We ran r2SCAN+rVV10 on a (210) slab of ZrRh3B in Pm-3m, cubic and found that its vacuum work function is 4.11 eV. We ran r2SCAN on the (112) surface of NbCuSi in P4/nmm and found that its surface energy γ is 2.26 J/m².